formula; case; method; result
Fm-3m RbBr(100) on Fddd InOF(011); -; r2SCAN+rVV10; "work of separation 0.616 J/m²; shortest distance across 2.61 Å; interface dipole -1.43 eV"
FeB-type TiSi; partner: Al(001); DFT (r2SCAN); work of adhesion to Al(001) by r2SCAN 1.94 J/m²